Computed values

alpha-quartz SiO2 in P3221, P on Si's site next to interstitial F, charge +1, spin 1/2, about C1 symmetry, nucleus: O with 2 Si at 1.68 to 1.88 Å, with the most spin / PBEsol on HSE06 geometries (remark: HSE06, which gave the structure, may spread the hole too far) / ¹⁷O hyperfine coupling (Axx + Ayy + Azz)/3: -29.0 MHz / ¹⁷O axial hyperfine parameter b with A∥ = a + 2b: -88.1 MHz / ¹⁷O nuclear quadrupole coupling e²Qq/h: -7.67 MHz / spin density integrated over the atom's Voronoi cell: 0.569 electrons
monoclinic hafnia in No. 14, Cr incorporated on the Hf sublattice, charge +2, spin 1, about C1 symmetry, nucleus: O with 1 Cr at 1.65 Å and 2 Hf at 2.30 to 2.81 Å, 1.65 Å from the atom with the most spin / HSE06 (remark: a lower, rearranged state exists) / ¹⁷O hyperfine coupling (Axx + Ayy + Azz)/3: 0.19 MHz / ¹⁷O axial hyperfine parameter b with A∥ = a + 2b: 6.72 MHz / ¹⁷O nuclear quadrupole coupling e²Qq/h: -1.48 MHz / η: 0.52 / spin density integrated over the atom's Voronoi cell: -0.107 electrons / s-projected spin magnetization within the atom's PAW sphere: -0.001 electrons